DFT results

At the DD-PBE0 on HSE06 geometries level, a substitutional yttrium impurity at the aluminum site adjacent to a substitutional zirconium impurity at the aluminum site in 2H-AlN (charge -1, spin 1, about Cs symmetry, nucleus: Al with 4 N at 1.80 to 1.92 Å, 3.23 Å from the atom with the most spin, mean of 2 alike) (remark: sensitive to the k-mesh) shows an e²qQ/h of ²⁷Al of -4.74 MHz and a site spin magnetisation (Voronoi-cell integration) of 0.012 electrons.

At the HSE level, interstitial molybdenum in corundum (Al2O3) (charge +1, spin 1/2, about Ci symmetry, nucleus: Al with 6 O at 1.84 to 1.98 Å, 3.69 Å from the atom with the most spin, mean of 2 alike) (remark: the sign means little, as η is near 1) shows an e²qQ/h of ²⁷Al of 2.87 MHz and an electric field gradient asymmetry parameter of 0.98.

According to DD-PBE0 on HSE06 geometries, Al on Zr's site next to W on Hf's site in HfZrO4 in Pc (polar orthorhombic phase, Hf and Zr in alternate (001) planes, charge -3, spin 1, about C1 symmetry, nucleus: Al with 6 O at 1.83 to 2.09 Å, part of the defect, 3.66 Å from the atom with the most spin) has an e²qQ/h of ²⁷Al of -6.49 MHz and a site spin magnetisation (Voronoi-cell integration) of 0.008 electrons.